DFT results

B3LYP-D4/C-PCM with no outer waters run on [Pb(C4H3O6)(H2O)]- in aqueous media, distorted seesaw, singlet, ligand bound by 1 alcohol O, 1 alcohol OH and 1 carboxyl O, protonated at coordinated alcohol O; ligand, in any protonation state: L-tartrate finished: bond length from Pb to the ligand's alcohol O = 2.244 Å, Pb–O(carboxyl) distance = 2.477 Å, Pb–OH bond length to the ligand's alcohol group = 2.602 Å, lead–water bond length = 2.683 Å